{"compound": "monoclinic HfO2", "space_group": "P21/c", "system": "Sr on Hf's site", "method": "r2SCAN", "unpaired electrons (charge +2)": 0.0, "unpaired electrons (charge 0)": 0.0, "unpaired electrons (charge -1)": 1, "unpaired electrons (charge -2)": 0.0}
{"compound": "amorphous indium gallium oxide with an atomic In:Ga ratio of 1:1", "system": "O atom (bonded to 3 In and 1 Ga; 3.44 Å from the defect) at interstitial H (charge -1; as a hydroxyl; nearest metals In at 2.4 Å, In at 2.5 Å, Ga at 2.8 Å, In at 2.9 Å and In at 3.0 Å)", "method": "r2SCAN", "remark": "not checked against measurements; a learned potential made the glass; it may ionize in a larger cell; metals trap two of the electrons, and in HSE06 such forms are almost never as stable as charge +1; includes a lasting rearrangement of the glass; without the cell's charged background, about 0.2 eV higher per unit of positive charge; with the core hole its sign may differ", "initial-state O 1s binding-energy shift (relative to its element's mean in the defect-free film) [eV]": -0.57, "initial-state O 1s binding-energy shift (relative to the same atom without the defect) [eV]": -0.16}
{"compound": "(22-1)/(001)[1-10] asymmetric tilt CSL boundary (Σ = 3) in B1-phase TiN", "method": "r2SCAN", "remark": "not checked against measurements", "work of separation to the crystal's plain, relaxed faces [J/m²]": 2.34, "work of cleaving the perfect crystal on the boundary's planes [J/m²]": 4.64}
{"compound": "tetragonal LaRu2Ge2", "space_group": "I4/mmm, No. 139", "system": "r2SCAN structure", "method": "PBEsol", "mean Fermi velocity [×10⁵ m/s]": 5.48}
{"compound": "TiO2 in the rutile structure with Mg on 1 of the Ti sites and 1 O site left vacant in 8 formula units", "system": "lowest arrangement found, (110) film at +2% biaxial strain, space group P1, the ideal rutile cell's axes a ≤ b, single domain at 0 K and fixed strain", "method": "PBEsol", "remark": "the same calculation in r2SCAN+rVV10 missed its lab check; for one orientation of the dopants; the cell is polar, so this may be a frozen ferroelectric's response; undoped rutile TiO2 comes out much too soft", "lowest principal static permittivity": 48.5, "middle principal static permittivity": 57.4, "highest principal static permittivity": 231}
{"compound": "2-atom Rh cluster on hydroxylated α-Al2O3(0001), with 15.3 bridging OH per nm²", "system": "lowest form found, unreacted with the surface", "method": "PBEsol", "remark": "the same calculation in r2SCAN+rVV10 missed its lab check", "binding energy per atom against isolated adatoms (positive if bound) [eV]": 1.04, "energy to detach one atom as an isolated adatom [eV]": 2.08, "energy per atom relative to the bulk metal [eV]": 4.09, "binding energy per atom against free atoms (positive if bound) [eV]": 2.58}
{"compound": "amorphous InGaZnO4", "system": "Ga atom (neighbours O at 1.86, 1.90, 1.91 and 1.94 Å; nearest metal Zn at 2.94 Å; 2.05 Å from the defect) at an O vacancy (charge +1; the missing O was bonded to 2 In and 2 Ga; nearest metals In at 2.0 Å, Ga at 2.1 Å, Ga at 2.3 Å, In at 2.6 Å and Zn at 2.9 Å)", "method": "LAK on r2SCAN geometries", "remark": "a learned potential made the glass; it may ionize in a larger cell; this form is never the stable one in HSE06", "net s spin on the atom (in its PAW sphere) [electrons]": 0.013, "net p spin on the atom (in its PAW sphere) [electrons]": 0.023, "net d spin on the atom (in its PAW sphere) [electrons]": 0.015}
{"compound": "gas-phase reaction H2O + SiF(OSiH3)3 → HF + Si(OH)(OSiH3)3", "system": "second reactant: a molecular model of a fluoride; surface modeled: silica", "method": "transition-state theory with Eckart tunneling on CCSD(T)//ωB97X-D3(BJ)", "remark": "not checked against measurements", "log10 of the rate constant in cm³ molecule⁻¹ s⁻¹ (100 °C, high-pressure limit)": -31.0, "log10 of the rate constant in cm³ molecule⁻¹ s⁻¹ (200 °C, high-pressure limit)": -27.4, "log10 of the rate constant in cm³ molecule⁻¹ s⁻¹ (300 °C, high-pressure limit)": -25.0, "log10 of the rate constant in cm³ molecule⁻¹ s⁻¹ (400 °C, high-pressure limit)": -23.3}
{"compound": "CH3C(O)2CHC(CH)O* + O* → CH3C(O)2CHC(C)O* + OH* on Ru(10-11)", "method": "harmonic transition-state theory on RPBE//rev-vdW-DF2", "log10 of the forward rate constant in s⁻¹ (200 °C, per site at unit coverages)": -3.7, "log10 of the forward rate constant in s⁻¹ (300 °C, per site at unit coverages)": -0.8, "log10 of the forward rate constant in s⁻¹ (400 °C, per site at unit coverages)": 1.3, "log10 of the backward rate constant in s⁻¹ (300 °C, per site at unit coverages)": -0.3}
{"compound": "α-cristobalite SiO2(101) with 4.9 single silanols per nm²", "system": "band of the umbrella of SiH3 bonded to O (mixed with the Si-O stretch of O bonded to Hf and Si; antisymmetric Hf-O stretch of O bonded to Hf and Si; the higher in wavenumber of 2 such; one mode per cell) at the reacting site after the step Hf-O-H* + SiH3(NiPr2) → Hf-O-SiH3* + HNiPr2 (earlier: HfCl4 binds at O-H and loses Cl as HCl, then H2O replaces the grafted group's Cl with OH, releasing HCl (three times)), 1.6 nm² cell", "method": "r2SCAN+rVV10", "remark": "such values missed their lab check in r2SCAN+rVV10; the product may have lower forms", "harmonic wavenumber [cm-1]": 1036, "harmonic wavenumber with D in place of H [cm-1]": 1016}
{"compound": "amorphous indium gallium zinc oxide with an atomic ratio of In:Ga:Zn = 4:1:1", "system": "In atom (bonded to 6 O; 3.99 Å from the defect) at an O vacancy holding two H (charge 0; as two H on metals; the missing O was bonded to 3 In and 1 Zn; nearest metals In at 2.1 Å, In at 2.1 Å, In at 2.1 Å, In at 3.3 Å and In at 3.8 Å)", "method": "HSE06 on r2SCAN geometries", "remark": "such values missed their lab check, which had only other elements; a learned potential made the glass; includes a lasting rearrangement of the glass", "quadrupole coupling C_Q of ¹¹⁵In [MHz]": -195}
{"compound": "180° domain wall on (010) in ferroelectric orthorhombic Pca2_1 ZrO2 with Sr substituted for Zr at the wall", "system": "with the tetragonal pattern reversed and the polar layers in register, which is locally Pbca, charge -2, defect at (0, 0, 0) of the non-polar parent's cell, one defect per 54 Å² of wall, wall moving with oxygen crossing the cation plane", "method": "PBEsol on r2SCAN+rVV10 geometries", "remark": "not checked against measurements; uncorrected for its images' field, which can attract the wall", "barrier for the wall to step through the defect (easier direction) [eV]": 0.650, "barrier for the wall to step through the defect (harder direction) [eV]": 0.726, "highest overall climb for the wall to pass the defect (easier direction) [eV]": 0.750, "highest overall climb for the wall to pass the defect (harder direction) [eV]": 0.843}
{"compound": "wurtzite ZnO with Sr on 16.7% of the cation sites", "system": "stress-free, one quasi-random Zn40Sr8O48 cell, single domain", "method": "HSE06", "remark": "not checked against measurements", "elastic constant C11 [GPa]": 171, "elastic constant C12 [GPa]": 102, "elastic constant C13 [GPa]": 92, "elastic constant C33 [GPa]": 165, "elastic constant C44 [GPa]": 36}
{"compound": "SiH3SiH2SiH2* → SiH2SiH2* + SiH3* step on ruthenium/silicon-terminated CsCl-type RuSi(110)", "method": "RPBE//rev-vdW-DF2", "remark": "an adsorbate has partly split; the saddle has no imaginary mode on a rigid slab; an earlier saddle may be higher; further bonds break past the saddle", "activation barrier from the adsorbed reactant [eV]": 1.20}
{"compound": "orthorhombic (oIII, Pca2_1) ZrO2 with 3.12% of its oxygen sites left vacant without charge compensation", "system": "(111) film at +2% biaxial strain, Zr32O62 cell, single domain, axis 1 the long one and 3 along the polarization as counted from fluorite", "method": "r2SCAN", "remark": "not checked against measurements", "piezoelectric constant d33,f of a clamped film (along its normal) [pm/V]": -0.90}
{"compound": "hexagonal WNiP2", "space_group": "P63/mmc, No. 194", "method": "r2SCAN + Boltzmann transport with electron-phonon scattering", "remark": "this method missed its lab check", "phonon-limited resistivity at 295 K (along a) [μΩ cm]": 23.2, "phonon-limited resistivity at 295 K (along c) [μΩ cm]": 20.9, "phonon-limited resistivity at 295 K (from the conductivity's mean over directions) [μΩ cm]": 22.4, "electron mean free path at 295 K, as ρλ over the phonon-limited resistivity [nm]": 9.45}
{"compound": "SiH2(OH)–OSiH3 + HF reaction in water (Si–O cleavage, cluster model of hydrogen silsesquioxane)", "system": "3 further explicit waters, etchant at 1 mol/L, associative path", "method": "DLPNO-CCSD(T)/CBS//B3LYP-D4 plus ωB97M-V/SMD solvation", "remark": "this method missed its lab check", "Gibbs energy barrier at 25 °C (largest rise from the reactants or any minimum reached first) [kJ/mol]": 60.1, "log10 of the Eyring rate per bond in s⁻¹ (25 °C, 1 mol/L of etchant)": 2.3}
{"compound": "wurtzite GaN with 6.25% Ca on the cation sublattice compensated by V_N on 2.08% of N sites", "system": "stress-free, one quasi-random Ga45Ca3N47 cell, lowest unconstrained path found for polarization reversal in 48 formula units", "method": "r2SCAN+rVV10", "remark": "not checked against measurements", "switching barrier [meV per formula unit]": 103.3}
{"compound": "amorphous indium zinc oxide with an atomic In:Zn ratio of 1:5", "system": "O atom (bonded to 1 In and 3 Zn; 2.81 Å from the defect) (the lower in coupling of 2 such) at an O vacancy holding one H (charge -1; as H on metal; the missing O was bonded to 1 In and 3 Zn; nearest metals Zn at 1.8 Å, Zn at 2.2 Å, In at 2.3 Å, Zn at 2.5 Å and Zn at 3.1 Å)", "method": "LAK on r2SCAN geometries", "remark": "such values missed their lab check; a learned potential made the glass; it may ionize in a larger cell; metals trap two of the electrons, and in HSE06 such forms are almost never as stable as charge +1; the sign means little, as η is near 1", "quadrupole coupling C_Q of ¹⁷O [MHz]": -3.05}
{"compound": "amorphous In2O3", "system": "O atom (bonded to 3 In; 3.95 Å from the defect) (the lower in coupling of 2 such) at interstitial H (charge +1; as a hydroxyl; nearest metals In at 2.6 Å, In at 2.6 Å, In at 2.7 Å, In at 3.1 Å and In at 3.3 Å)", "method": "r2SCAN", "remark": "such values missed their lab check; a learned potential made the glass; the sign means little, as η is near 1", "quadrupole coupling C_Q of ¹⁷O [MHz]": -2.91, "field-gradient asymmetry η": 0.97}
{"compound": "one Ca atom on a free-standing trigonal-prismatic (1H) MoS2 monolayer lacking one S atom in the upper face and the S atom directly beneath it", "system": "where it lands, in a periodic sheet of 79 atoms", "method": "HSE06+rVV10 on r2SCAN+rVV10 geometries", "highest filled level relative to the vacuum (on the atom's side) [eV]": -5.00, "lowest empty level relative to the vacuum (on the atom's side) [eV]": -3.74}
{"compound": "amorphous In-Ga-Zn oxide (In:Ga:Zn = 2:2:1)", "system": "O atom (of a hydroxyl; neighbours Zn at 2.05 Å (which has 4 O), In at 2.21 Å (5 O), Zn at 2.21 Å (5 O); H at 0.986 Å; 0.99 Å from the defect) at interstitial H (charge -1; as a hydroxyl; nearest metals Zn at 2.5 Å, In at 2.7 Å, In at 2.8 Å, Ga at 2.9 Å and Zn at 2.9 Å)", "method": "r2SCAN", "remark": "not checked against measurements; a learned potential made the glass; it may ionize in a larger cell; metals trap two of the electrons, and in HSE06 such forms are almost never as stable as charge +1; includes a lasting rearrangement of the glass; without the cell's charged background, about 0.2 eV higher per unit of positive charge; with the core hole its sign may differ", "initial-state O 1s binding-energy shift (relative to its element's mean in the defect-free film) [eV]": 0.75, "initial-state O 1s binding-energy shift (relative to the same atom without the defect) [eV]": 1.58}
{"compound": "gaseous IrO2F", "system": "name: fluorodioxoiridium", "method": "binary-encounter-Bethe (BEB) theory on Hartree-Fock orbitals with an ωB97M-V threshold", "remark": "not checked against measurements; its ionization threshold is unsure; Hartree-Fock's electronic state may differ from DFT's", "electron-impact ionization rate coefficient (Maxwellian electrons, kT = 2 eV) [m³/s]": 6.1e-17, "electron-impact ionization rate coefficient (Maxwellian electrons, kT = 3 eV) [m³/s]": 6.6e-16, "electron-impact ionization rate coefficient (Maxwellian electrons, kT = 5 eV) [m³/s]": 5.7e-15, "electron-impact ionization rate coefficient (Maxwellian electrons, kT = 10 eV) [m³/s]": 3.8e-14}
{"compound": "gas-phase ligand exchange IrCp(CO)2 + Al(CH3)3 → Ir(CH3)(CO)2 + Al(CH3)2Cp", "method": "ωB97X-D3(BJ)", "reaction entropy at 298 K and 1 bar [J/(mol K)]": 25.1, "zero-point contribution to the reaction enthalpy [kJ/mol]": -1.7}